Within r²SCAN with semicore states, an In atom (bonded to 5 O at 2.05 to 2.30 Å) in underdense amorphous InGaZnO₄ of density 5.24 g/cm³ (pristine structure from quench run 3) (remark: such values missed their lab check, which had only other elements; a learned potential made the glass) is found to have a ¹¹⁵In quadrupolar coupling constant C_Q of -119 MHz.